DFT results

Calculations on C<sub>4</sub>HN<sub>7</sub>O<sub>3</sub> (P2<sub>1</sub>/c, monoclinic) with r2SCAN+rVV10 yield a calculated energy band gap of 2.38 eV.
Calculations on Sc2Te3 (C2/m) with HSE06 hybrid DFT yield a calculated energy band gap of 0.56 eV.
With HSE06 hybrid DFT, we obtain for ScRhAu<sub>2</sub> (I4/mmm, tetragonal) a calculated energy band gap of 0.00 eV.
With r2SCAN meta-GGA, we obtain for Sc2TiSe4 (C2/m) a calculated energy band gap of 0.31 eV.
Calculations on YPuI4 (P2/m) with HSE06 hybrid DFT yield a calculated energy band gap of 0.00 eV.
Calculations on MgCd4S5 (R3m) with GW (G0W0@r2SCAN) yield a calculated energy band gap of 2.69 eV.
With r2SCAN meta-GGA, we obtain for TbScS<sub>3</sub> (Pnma, orthorhombic) (remark: 4f levels left out) a calculated energy band gap of 2.13 eV.
With HSE06 hybrid DFT, we obtain for BaGaF<sub>6</sub> (R-3m, rhombohedral) a calculated energy band gap of 0.00 eV.
With r2SCAN meta-GGA, we obtain for Sr<sub>2</sub>Zn<sub>4</sub>SnSi<sub>3</sub> (P-4m2, tetragonal) a calculated energy band gap of 0.00 eV.
With HSE06 hybrid DFT, we obtain for BaCo(PO<sub>4</sub>)<sub>2</sub> (C2/m, monoclinic) a calculated energy band gap of 2.10 eV.
Calculations on C<sub>5</sub>H<sub>9</sub>N<sub>2</sub>NaO<sub>6</sub> (P-1, triclinic) with HSE06 hybrid DFT yield a calculated energy band gap of 2.96 eV.
With r2SCAN meta-GGA, we obtain for TaCu5 (P4/mmm) a calculated energy band gap of 0.00 eV.
With HSE06 hybrid DFT, we obtain for Ag<sub>2</sub>VO<sub>2</sub>(AsO<sub>4</sub>) (P-1, triclinic) a calculated energy band gap of 2.91 eV.
Calculations on Li<sub>5</sub>BS<sub>4</sub> (Pmmn, orthorhombic) with HSE06 hybrid DFT yield a calculated energy band gap of 4.30 eV.
With HSE06 hybrid DFT, we obtain for Ba3Fe2TiO9 (P-3m1) a calculated energy band gap of 0.00 eV.
With HSE06 hybrid DFT, we obtain for NaSr2Cd2Sb3 (Pnma) a calculated energy band gap of 0.73 eV.
With HSE06 hybrid DFT, we obtain for Ag<sub>2</sub>ScAlTe<sub>4</sub> (I-4, tetragonal) a calculated energy band gap of 2.16 eV.
Calculations on NaAg2RhCl8 (P-1) with HSE06 hybrid DFT yield a calculated energy band gap of 1.38 eV.
Calculations on SrZrPt<sub>2</sub> (P4/mmm, tetragonal) with r2SCAN meta-GGA yield a calculated energy band gap of 0.00 eV.
Calculations on Sc<sub>5</sub>NiIn<sub>4</sub> (P4/mmm, tetragonal) with r2SCAN meta-GGA yield a calculated energy band gap of 0.00 eV.
With HSE06 hybrid DFT, we obtain for Ba3B2N4 (P212121) a calculated energy band gap of 3.57 eV.
Calculations on C<sub>2</sub>H<sub>8</sub>Hg<sub>3</sub>NSb<sub>3</sub>Se<sub>8</sub> (Aem2, orthorhombic) with HSE06 hybrid DFT yield a calculated energy band gap of 2.47 eV.
Calculations on Bi3InMo2O12 (C2/c) with HSE06 hybrid DFT yield a calculated energy band gap of 3.96 eV.
Calculations on Ba<sub>2</sub>YCr<sub>3</sub>O<sub>7</sub> (Pmmm, orthorhombic) with HSE06 hybrid DFT yield a calculated energy band gap of 1.51 eV.
Calculations on La6Ge3N2 (I4/mmm) with HSE06 hybrid DFT yield a calculated energy band gap of 0.00 eV.
With r2SCAN meta-GGA, we obtain for Na<sub>3</sub>Sc<sub>2</sub>PuSe<sub>6</sub> (C2/m, monoclinic) a calculated energy band gap of 0.87 eV.
With r2SCAN+rVV10, we obtain for Cs<sub>2</sub>NaRhCl<sub>6</sub> (Fm-3m, cubic) a calculated energy band gap of 1.70 eV.
With HSE06 hybrid DFT, we obtain for HfTi2Te4 (C2/m) a calculated energy band gap of 0.00 eV.
With HSE06 hybrid DFT, we obtain for C<sub>5</sub>H<sub>6</sub>N<sub>2</sub>O<sub>4</sub> (C2/c, monoclinic) a calculated energy band gap of 4.85 eV.
Calculations on LaO (Fddd, orthorhombic) with HSE06 hybrid DFT yield a calculated energy band gap of 0.00 eV. Experiment gives LaO (NaCl type, Fm-3m) a band gap of 0 eV (metallic, no gap).
Calculations on C12H10FN3O (P21) with HSE06 hybrid DFT yield a calculated energy band gap of 2.92 eV.
Calculations on LaPt<sub>2</sub>O<sub>4</sub> (I4<sub>1</sub>/a, tetragonal) with HSE06 hybrid DFT yield a calculated energy band gap of 0.00 eV.